Simulation summary

H5NCl2 (space group Imm2) by PET-OMat-S+D3(BJ) (machine-learned potential) => B_0 15 GPa
Nb-Mo compound NbMo2 (space group Fmmm) by r²SCAN => B_0 240 GPa
In5Ga2As3Bi4 (space group R3m) by PBEsol => B_0 43 GPa
InFeB2O6 (space group R-3) by MACE-MPA-0 (machine-learned potential) (remark: not the ground state) => B_0 152 GPa
V-W-Pt compound V6WPt (space group I4/mmm) by HSE06 => B_0 248 GPa
Cd3HgZnSTe4 (space group Cm) by MACE-MPA-0 (machine-learned potential) => B_0 37 GPa
Nb2PtS4Se2 (space group P3m1) by rVV10 => B_0 45 GPa
iridium cobalt silicide IrCoSi2 (space group Pmn2_1) by PBEsol => B_0 222 GPa
Na-Li-Be-Bi compound NaLiBe2Bi2 (space group P-3m1) by PBEsol => B_0 34 GPa
Nb4MoWC2N4 (space group Cm) by HSE06 => B_0 358 GPa
calcium copper boride CaCu3B2 (space group P6/mmm) by PBEsol => B_0 141 GPa
Ca-Ag-Au compound CaAg4Au (space group R3m) by PBEsol => B_0 93 GPa
Mg-Y-Sn compound MgYSn2 (space group I4/mmm) by PBEsol => B_0 61 GPa
Ca2Hg2SiGe (space group P-6m2) by PET-OMAD-S (machine-learned potential) => B_0 51 GPa
strontium disulfide (space group I4/mcm) by PET-OMAD-S (machine-learned potential) => B_0 51 GPa
Hf-Mn-Co-Rh compound HfMnCoRh (space group F-43m) by PBEsol => B_0 184 GPa